Calculated properties

An O atom (bonded to 2 Ga and 1 Zn; to 3 Ga and 1 Zn without the defect; 3.19 Å from the defect) at an O vacancy holding one H (charge -1; as H on metal; the missing O was bonded to 3 Ga; nearest metals Ga at 1.9 Å, Ga at 2.0 Å, Ga at 2.5 Å, Ga at 2.9 Å and Zn at 3.0 Å) in gallium zinc oxide (amorphous, 5 Ga per 1 Zn) was studied in DFT (r2SCAN) (remark: such values missed their lab check; a learned potential made the glass; metals trap two of the electrons; includes a lasting rearrangement of the glass), where its ¹⁷O quadrupolar coupling constant C_Q equals 4.37 MHz and its asymmetry ηQ of the quadrupole coupling tensor equals 0.53. the elementary step HCN* → CN* + H* on the Al/Cu-terminated η2-CuAl(001) surface, with cell axes ordered b < c < a was studied in rev-vdW-DF2 (remark: this method missed its lab check), where its ETS − EIS, with the adsorbed reactant as initial state equals 0.67 eV and its ETS relative to the gas-phase reactant equals -0.72 eV. Within rev-vdW-DF2, an ordered monolayer of the alkene C8H7F9 (Si-H* + R-CH=CH2 → Si-CH2CH2R*, R = 1H,1H,2H,2H-perfluorohexyl) on Si(111) surface whose outermost atoms are each bonded to one terminal H (surface density 2.23 molecules per nm², 2 in each cell) is found to have a gauche defect count of the molecular tails of 0 per cell, an average number of bonds anchoring the adsorbate to the surface of 1 per molecule and a mean bond length between adsorbate C and surface Si of 1.92 Å. the reaction Co(iPr-amd)2(g) + Si2H6(g) → CoSi2(s) + 2 HiPr-amd(g) + 2 H2(g) (HiPr-amd: N,N'-diisopropylacetamidine, iPr-amd: N,N'-diisopropylacetamidinate) was studied in ωB97M-V with measured sublimation enthalpies and rev-vdW-DF2's formation energy of the solid (remark: this method missed its lab check), where its reaction enthalpy at 298 K equals -3.14 eV.